Simulation summary

[harmonic transition-state theory on optB88-vdW//rev-vdW-DF2] elementary step CH3CO* + * → CH3C* + O* on Rh(211) (remark: the same calculation in rev-vdW-DF2 missed its lab check on barriers): base-10 logarithm of the forward reaction rate constant in s⁻¹ at 200 °C = 1.3, base-10 logarithm of the forward reaction rate constant in s⁻¹ at 300 °C = 3.1, base-10 logarithm of the forward reaction rate constant in s⁻¹ at 400 °C = 4.3, log10 of the backward rate constant in site⁻¹ s⁻¹ at 300 °C and unit coverages = 2.1
[PBEsol on r²SCAN+rVV10 geometries] isolated slab with 6 metal-atom layers built from bulk ferroelectric Pca21 ZrO2 in the (010) orientation, polar axis ∥ c, double-sided NH3 adsorption at 1 per 27 Å² per face (remark: not checked against measurements; sensitive to the arrangement of H): absolute difference in E_vac between the top and bottom surfaces = 0.00 eV
[B2GP-PLYP-D3(BJ)//ωB97X-D3(BJ)] AlHI⁺ + H + 2e⁻ channel in electron ionization of gaseous AlH2I (remark: not checked against measurements): thermodynamic energy threshold E_thr at 0 K = 10.47 eV
[r²SCAN+rVV10//rev-vdW-DF2] adsorbed CO on Si-terminated tetragonal MoSi2(112) (remark: the same calculation in rev-vdW-DF2 missed its lab check): adsorption energy ΔE_ads (exothermic negative) = -0.72 eV, formation energy referenced to gas-phase CH4, H2O and H2 = 2.36 eV